Calculated properties

Ge_Si+H near the a-SiO2/a-InGaZnO4 interface (model 2), 2.5 Å into the amorphous SiO2 from interface 1; HSE06 (remark: one site in one model; not checked against measurements); binding energy of H relative to interstitial H at 5.0 Å into the amorphous SiO2, positive for bound, EF at the a-InGaZnO4 VBM 0.58 eV; hydrogen binding energy with respect to interstitial H 5.0 Å into amorphous SiO2 (positive = bound), Fermi level in the middle of the amorphous InGaZnO4 band gap 0.58 eV; H dissociation energy to interstitial H 5.0 Å into a-SiO2, EF at the CBM of a-InGaZnO4 0.58 eV